At the r²SCAN+rVV10//rev-vdW-DF2 level, the reaction Ti(N(CH3)2)4* → Ti(CH3NCH2)(N(CH3)2)3* + H* on Si-terminated TiSi(210) (axes b < c < a) (remark: the same calculation in rev-vdW-DF2 missed its lab check) shows an activation energy from the adsorbed reactant of 0.75 eV and a transition-state energy referenced to the vapor-phase reactant of -1.30 eV.
According to rev-vdW-DF2, Rh(CH2CHCH2)* dissociation to Rh(CH2CHCH)* + H* at the (211) surface of rhodium (remark: this method missed its lab check) has an activation energy from the adsorbed reactant of 0.43 eV.
According to optB88-vdW//rev-vdW-DF2, the reaction MoF3* → MoF2* + F* on Mo/N-terminated β-Mo2N(001) (remark: the same calculation in rev-vdW-DF2 missed its lab check) has an activation energy from the adsorbed reactant of 0.40 eV.
According to RPBE//rev-vdW-DF2, CH2C(CH)OH* dissociation to CH2C(CH)O* + H* at the (111) surface of copper has an activation energy from the adsorbed reactant of 1.46 eV.
At the optB88-vdW//rev-vdW-DF2 level, COH* dissociation into OH* and C* on Mo(111) (remark: the same calculation in rev-vdW-DF2 missed its lab check) shows an activation energy from the adsorbed reactant of 0.30 eV.
At the rev-vdW-DF2 level, the reaction TaI4* → TaI3* + I* on Al-terminated Al3Ta(110) (remark: this method missed its lab check) shows an activation energy from the adsorbed reactant of 0.15 eV.
According to rev-vdW-DF2, splitting of chemisorbed CH2 into adsorbed CH and a hydrogen adatom on Al-terminated Al3Ti(110) (remark: this method missed its lab check) has an activation energy from the adsorbed reactant of 0.62 eV.
At the r²SCAN+rVV10//rev-vdW-DF2 level, the reaction Al(C2H5)(dmap)* → Al(C2H5)* + dmap* on Al-terminated θ-CuAl2(001) (dmap: 1-dimethylamino-2-propoxide) (remark: the same calculation in rev-vdW-DF2 missed its lab check; DFT didn't follow the whole path) shows an activation energy from the adsorbed reactant of 1.21 eV.
At the rev-vdW-DF2 level, acac loss from adsorbed SiCl2OC(CH3)(CHC(CH3)(O)), giving acac* + SiCl2*, on Ni/Si-terminated NiSi(111) (acac: acetylacetonate) (remark: this method missed its lab check; the surface itself rearranges) shows an activation energy from the adsorbed reactant of 1.10 eV.
At the RPBE//rev-vdW-DF2 level, the reaction Ti(CH3CH(CH3)O)N* → TiN* + CH3CH(CH3)O* on N/Ti-terminated TiN(100) shows an activation energy from the adsorbed reactant of 1.63 eV.
At the rev-vdW-DF2 level, the reaction Si2* → 2 Si* on Ru(10-15) (remark: this method missed its lab check; an adsorbate's atoms are at most weakly bonded to each other) shows an activation energy from the adsorbed reactant of 0.72 eV.
At the r²SCAN+rVV10//rev-vdW-DF2 level, the reaction Ti(N(CH3)2)4* → Ti(CH3NCH2)(N(CH3)2)3* + H* on Al-terminated γ-TiAl(110) (remark: the same calculation in rev-vdW-DF2 missed its lab check; DFT didn't follow the whole path; the slab's lower magnetic state isn't used) shows an activation energy from the adsorbed reactant of 1.25 eV and a transition-state energy referenced to the vapor-phase reactant of -0.51 eV.